Computed values

With DFT (r2SCAN), we obtain for a Ga atom (bonded to 4 O at 1.80 to 1.92 Å) in InGaZnO4 in the amorphous state (defect-free, melt-quenched sample 2) (remark: such values missed their lab check; a learned potential made the glass) a ⁷¹Ga quadrupolar coupling constant C_Q of 20.9 MHz and an EFG asymmetry parameter η of 0.49.